DFT results

r2SCAN+rVV10 with HSE06 band edges gives Ca₃SnO(110) on top of AlAs(110) a ΔEv (Ca₃SnO relative to AlAs) of 1.74 eV and a ΔEc (Ca₃SnO relative to AlAs) of 0.00533 eV.

r2SCAN+rVV10 with HSE06 band edges gives Ia-3 AgSbF6(110) on P-4m2 HgCdTe2(100) [zincblende (110)] a ΔEv (AgSbF₆ relative to HgCdTe₂) of -2.47 eV and a ΔEc (AgSbF₆ relative to HgCdTe₂) of 0.436 eV.

r2SCAN+rVV10 with HSE06 band edges predicts that Im-3 IrP3(110) on F-43m InP(110) has a ΔEv (IrP₃ relative to InP) of 1.39 eV and a ΔEc (IrP₃ relative to InP) of 0.706 eV.

r2SCAN+rVV10 with HSE06 band edges gives Fm-3m LiI(111) on R-3m B(10-11) a ΔEv (LiI relative to B) of -1.99 eV and a ΔEc (LiI relative to B) of 0.920 eV.

r2SCAN+rVV10 with HSE06 band edges gives P42/nmc Zn3P2(100) on P213 ZrOS(110) a ΔEv (Zn₃P₂ relative to ZrOS) of 2.22 eV and a ΔEc (Zn₃P₂ relative to ZrOS) of -0.0903 eV.

r2SCAN+rVV10 with HSE06 band edges gives AlInN₂(010) [wurtzite (10-10)] on top of MgSe(100) a ΔEv (AlInN₂ relative to MgSe) of -0.677 eV and a ΔEc (AlInN₂ relative to MgSe) of -0.699 eV.

r2SCAN+rVV10 with HSE06 band edges predicts that ZnSiN₂(100) on top of SrO(100), fit 2 has a ΔEv (ZnSiN₂ relative to SrO) of 0.453 eV and a ΔEc (ZnSiN₂ relative to SrO) of 0.558 eV.

r2SCAN+rVV10 with HSE06 band edges gives PbZrO₃(001) on top of MgSe(100) a ΔEv (PbZrO₃ relative to MgSe) of -1.54 eV and a ΔEc (PbZrO₃ relative to MgSe) of -0.543 eV.

r2SCAN+rVV10 with HSE06 band edges predicts that Fm-3m Li2S(110) on F-43m InSb(110) has a ΔEv (Li₂S relative to InSb) of -1.94 eV and a ΔEc (Li₂S relative to InSb) of 2.29 eV.

r2SCAN+rVV10 with HSE06 band edges predicts that YTaO₄(111̄) on top of monoclinic HfO₂(111̄) has a ΔEv (YTaO₄ relative to HfO₂) of -0.442 eV and a ΔEc (YTaO₄ relative to HfO₂) of -0.475 eV.

r2SCAN+rVV10 with HSE06 band edges gives tetragonal ZrO₂(001) on top of cubic PbTiO₃(100) a ΔEv (ZrO₂ relative to PbTiO₃) of -1.69 eV and a ΔEc (ZrO₂ relative to PbTiO₃) of 1.30 eV.

r2SCAN+rVV10 with HSE06 band edges predicts that cubic C(100) on top of SrCO₃(101) has a ΔEv (C relative to SrCO₃) of 0.219 eV and a ΔEc (C relative to SrCO₃) of -0.878 eV.

r2SCAN+rVV10 with HSE06 band edges predicts that LaYO₃(001) on top of BaPdS₂(110) has a ΔEv (LaYO₃ relative to BaPdS₂) of -1.24 eV and a ΔEc (LaYO₃ relative to BaPdS₂) of 3.91 eV.

r2SCAN+rVV10 with HSE06 band edges gives Pa-3 RuS2(100) on P-43m Cu3NbSe4(100) a ΔEv (RuS₂ relative to Cu₃NbSe₄) of -0.0423 eV and a ΔEc (RuS₂ relative to Cu₃NbSe₄) of -0.442 eV.

r2SCAN+rVV10 with HSE06 band edges gives Pa-3 RuTe2(100) on Fm-3m CaTe(100) a ΔEv (RuTe₂ relative to CaTe) of -0.172 eV and a ΔEc (RuTe₂ relative to CaTe) of -1.50 eV.

r2SCAN+rVV10 with HSE06 band edges predicts that R-3m Ba2NF(0001) on Cmcm Ta3N5(001) has a ΔEv (Ba₂NF relative to Ta₃N₅) of 1.17 eV and a ΔEc (Ba₂NF relative to Ta₃N₅) of 0.773 eV.

r2SCAN+rVV10 with HSE06 band edges predicts that BaO(100) on top of CaTiO₃(010) has a ΔEv (BaO relative to CaTiO₃) of 0.544 eV and a ΔEc (BaO relative to CaTiO₃) of -0.156 eV.

r2SCAN+rVV10 with HSE06 band edges gives InSbS₃(001) on top of InSb(111)A a ΔEv (InSbS₃ relative to InSb) of -2.00 eV and a ΔEc (InSbS₃ relative to InSb) of 0.0596 eV.

r2SCAN+rVV10 with HSE06 band edges predicts that tetragonal BaTiO₃(110) on top of BaCu₂Se₂(100) has a ΔEv (BaTiO₃ relative to BaCu₂Se₂) of -3.09 eV and a ΔEc (BaTiO₃ relative to BaCu₂Se₂) of -1.49 eV.

r2SCAN+rVV10 with HSE06 band edges gives P-3m1 Pr2O2S(0001) on F-43m InP(111)B (remark: 4f levels left out) a ΔEv (Pr₂O₂S relative to InP) of -0.635 eV and a ΔEc (Pr₂O₂S relative to InP) of 1.86 eV.

r2SCAN+rVV10 with HSE06 band edges predicts that MgMoN₂(101̄2) on top of rhombohedral BaTiO₃(112̄0) has a ΔEv (MgMoN₂ relative to BaTiO₃) of 3.35 eV and a ΔEc (MgMoN₂ relative to BaTiO₃) of 0.964 eV.

r2SCAN+rVV10 with HSE06 band edges predicts that AgScO₂(011̄2) on top of CsH(100) has a ΔEv (AgScO₂ relative to CsH) of -0.422 eV and a ΔEc (AgScO₂ relative to CsH) of -0.122 eV.

r2SCAN+rVV10 with HSE06 band edges gives SrO(100) on top of InN(101̄0) a ΔEv (SrO relative to InN) of -1.13 eV and a ΔEc (SrO relative to InN) of 2.96 eV.

r2SCAN+rVV10 with HSE06 band edges predicts that Ta₃N₅(110) on top of AlGaN₂(100) [wurtzite (11-20)] has a ΔEv (Ta₃N₅ relative to AlGaN₂) of 0.211 eV and a ΔEc (Ta₃N₅ relative to AlGaN₂) of -1.94 eV.